r²SCAN gives Ru diffusion along the coincidence interface of Mo(001) with TiN(001) (8:9 supercell match, relative rotation 45°, with the strain (-0.7% and -0.7%) applied to TiN) (remark: this method missed its lab check; an idealized interface) a substitutional Ru energy relative to the most stable Ru site there of 0.00 eV, an excess energy of the Ru_Mo–V_Mo defect complex over the most favorable Ru state there of 0.72 eV and a relative stability of the Ru interstitial/interstitialcy (energy above the lowest-energy Ru state there) of 2.50 eV.
r²SCAN predicts that ruthenium diffusing along a symmetric Σ3 (111)[1$\bar{1}$0] tilt boundary in FCC iridium (remark: this method missed its lab check) has a substitutional Ru energy relative to the most stable Ru site there of 0.00 eV and an excess energy of the Ru_Ir–V_Ir defect complex over the most favorable Ru state there of 1.33 eV.